DFT results

- tetragonal (P42/nmc) Hf0.5Zr0.5O2 with Sr on 6.25% of the cation sites and compensating vacancies on 3.12% of the O sites, clamped to the polar phase's (111) plane at +2% biaxial strain, in its own lowest orientation, one quasi-random Hf15Zr15Sr2O62 cell: r²SCAN+rVV10 (remark: the tetragonal cell is distorted, and is tetragonal only on average) mean bond length at Sr sites 2.485 angstrom, effective coordination number around Hf 6.5, mean bond length at Hf sites 2.130 angstrom